Computed values

According to DFT (PBEsol), N diffusion along the coincidence interface of Ru(0001) with N-terminated WC-type TaN(0001) (matched at 16:13 surface cells, rotated by 13.9°, TaN strained by 2.2% and 2.2%) (remark: the same calculation in r2SCAN missed its lab check; an idealized interface; some host atoms leave their sites in the lowest form) has an E(N_i) − E(most stable N state there) of 0.06 eV.